At the r²SCAN level, AgBi2F11 (space group Ibam) shows a field gradient Vzz (Ag) of 4.31 ×10²¹ V/m², a field gradient's asymmetry (Ag) of 0.63, a field gradient Vzz (Bi) of 38.0 ×10²¹ V/m², a field gradient's asymmetry (Bi) of 0.06, a quadrupole coupling size (Bi) of 388 MHz and a highest NQR line (Bi) of 64.6 MHz.
At the r2SCAN+rVV10 level, C18H8N4Se2Te2 (space group P-1) shows a field gradient Vzz (Te) of 59.0 ×10²¹ V/m², a field gradient's asymmetry (Te) of 0.96, a field gradient Vzz (Se) of -38.8 ×10²¹ V/m² and a field gradient's asymmetry (Se) of 0.91.
According to r2SCAN+U+rVV10, Cs2TlTiCl6 (space group P-1) has a field gradient Vzz (Cs) of 1.76 ×10²¹ V/m², a field gradient's asymmetry (Cs) of 0.24, a quadrupole coupling size (Cs) of 0.146 MHz, a highest NQR line (Cs) of 0.031 MHz, a field gradient Vzz (Tl) of 2.91 ×10²¹ V/m² and a field gradient's asymmetry (Tl) of 0.48.
According to r²SCAN, Zr4CuAg (space group No. 123) has a field gradient Vzz (Cu) of -3.33 ×10²¹ V/m², a field gradient's asymmetry (Cu) of 0.00, a quadrupole coupling size (Cu) of 17.7 MHz, a highest NQR line (Cu) of 8.85 MHz, a field gradient Vzz (Ag) of -4.75 ×10²¹ V/m² and a field gradient's asymmetry (Ag) of 0.00.
At the r²SCAN level, V2Pd5Au (space group Pbam) shows a field gradient Vzz (V) of 1.45 ×10²¹ V/m², a field gradient's asymmetry (V) of 0.35, a quadrupole coupling size (V) of 1.83 MHz and a highest NQR line (V) of 0.387 MHz.
At the r²SCAN level, Nb5Pd4Si4 (space group No. 87) shows a field gradient Vzz (Pd) of -2.69 ×10²¹ V/m², a field gradient's asymmetry (Pd) of 0.03, a quadrupole coupling size (Pd) of 42.9 MHz, a highest NQR line (Pd) of 12.9 MHz, a field gradient Vzz (Si) of 0.55 ×10²¹ V/m² and a field gradient's asymmetry (Si) of 0.31.
At the r²SCAN level, Zr2TiGa (space group P4/mmm) shows a field gradient Vzz (Zr) of 0.79 ×10²¹ V/m², a field gradient's asymmetry (Zr) of 0.04, a quadrupole coupling size (Zr) of 3.36 MHz, a highest NQR line (Zr) of 1.01 MHz, a field gradient Vzz (Ti) of -0.05 ×10²¹ V/m² and a field gradient's asymmetry (Ti) of 0.00.
At the r2SCAN+rVV10 level, KPbInBr6 (space group P-31c) shows a field gradient Vzz (In) of -0.33 ×10²¹ V/m², a field gradient's asymmetry (In) of 0.00, a quadrupole coupling size (In) of 6.19 MHz, a highest NQR line (In) of 1.03 MHz, a field gradient Vzz (Br) of 21.4 ×10²¹ V/m² and a field gradient's asymmetry (Br) of 0.86.